near-interface carbon interstitial in SiO2/4H-SiC(11-20), 0.8 Å into the amorphous SiO2 from interface 1, bonded to 1 C + 1 O at charge +2, bonded to 1 C + 1 O + 1 Si at charge 0 by HSE06 hybrid DFT (remark: one site in one model; this method missed its lab check) -> effective U for charge state +1 -1.36 eV
substitutional nitrogen impurity (N_O) in amorphous InGaZnO4 prepared by melt quenching at 270 K/ps, at an O site originally bonded to Ga at 1.83 Å, Zn at 2.02 Å, In at 2.14 Å, In at 2.21 Å by r2SCAN meta-GGA (remark: a learned potential made the glass; not checked against measurements, and a related check on crystals missed; a single hole may be bound too weakly; one site in one model) -> effective correlation energy U 0.46 eV
interstitial O in amorphous In-Ga oxide (In:Ga = 1:5), at a site where it rests at charge 0 as a peroxide ion, with O bonded to Ga at 1.85 Å, Ga at 2.34 Å, and O bonded to Ga at 1.96 Å, In at 2.18 Å by HSE06 (relaxed in HSE06) (remark: a learned potential made the glass; not checked against measurements, and a related check on crystals missed; one site in one model; includes a lasting rearrangement of the glass) -> effective correlation energy U -0.66 eV
V_O near the SiO2/Si(001) interface, 0.6 Å into the amorphous SiO2 from interface 2, at a site bonded to 2 Si by HISS (remark: one site in one model; the same calculation in HSE06 missed its lab check) -> effective U for charge state +1 -1.31 eV